DFT results

[PET-MAD-S 1.6 (machine-learned potential)] B4N3P (space group P3m1): single-crystal elastic constant C44 = 237.6 GPa, ν_VRH = 0.164, Vickers hardness predicted by an empirical model = 36.62 GPa, polycrystalline longitudinal sound velocity = 13.36 km/s, polycrystalline transverse sound velocity = 8.468 km/s, θ_D from elastic constants = 1440 K
[DFT (PBE)] cadmium iodide (CdI2), 2D form: IP = 6.4 eV
[DFT (PBE)] AlIn3Ga2Te4S4 (space group Pm), neutral Ga-on-S antisite (site 2 of 4), 28-atom cell, from the pure elements: defect formation energy = 1.4 eV
[TPSS] BiSb3Se2Te4, 2D form: m_e* = 0.10 m₀
[PET-OMat-S (machine-learned potential)] Hf2CSi (space group Pmn21), Al_{Si} defect, 1 of 8 replaced: substitution energy E_sub = 0.7 eV
[r2SCAN meta-GGA] rock salt lanthanum arsenide(110), film 6.6 angstroms in thickness: work function Φ = 3.4 eV
[GW (G₀W₀@PBE)] ordered Na0.5Li0.5H (space group P4/mmm): theoretical bandgap energy = 5.8 eV
[DFT (PBEsol)] zinc blende aluminum arsenide, V_{As}⁰ defect, 32-atom supercell: average outward displacement of the defect's nearest neighbors = -0.261 Å, maximum atomic displacement in the host lattice = 0.261 Å
[DFT (PBE)] ordered Ga0.5Al0.5Sb (space group Cm), ε_biaxial = -1.5%, strain plane (11-20): a-axis lattice constant = 7.487 Å, length of lattice vector b = 4.431 Å, cell parameter along the c axis = 7.114 Å
[SevenNet-l3i5+D3(BJ) (machine-learned potential)] Bi3SbSeTe5 (space group Cm): Voigt–Reuss–Hill shear modulus = 15.76 GPa, VRH Young's modulus = 41.44 GPa, ν_VRH = 0.315, polycrystalline longitudinal sound velocity = 2.778 km/s, polycrystalline transverse sound velocity = 1.445 km/s, θ_D from elastic constants = 151.3 K
[DFT-LDA] rutile tin dioxide(100) (space group P42/mnm), film 4.8 angstroms in thickness: IP = 8.4 eV [measured: SnO2 (P42/mnm): ionisation energy = 8.6 eV]
[DFT (PBEsol)] β-tin silicon (space group I41/amd), H_{i}⁰ defect, 32-atom supercell: maximum atomic displacement in the host lattice = 0.424 Å
[PBEsol+D3] GaSbTe3 (space group R3m) (remark: doubtful: it includes the strain energy of another functional's geometry): E_f = -0.2 eV per atom
[DFT (PBEsol)] gallium nitride (GaN), thin (110)-oriented layer, thickness ~10 Å, In replacing the outermost Ga atoms: CBM depth below vacuum = 4.6 eV
[PET-MAD-S 1.6 (machine-learned potential)] ordered MgTe0.5S0.5 (space group P-4m2), Mg_{i}⁰ defect, supercell size: 32 atoms, reference: pure elements: defect formation energy = 2.3 eV
[DFT (PBEsol)] Sn2PbGe3Se6, sheet: theoretical bandgap energy = 0.9 eV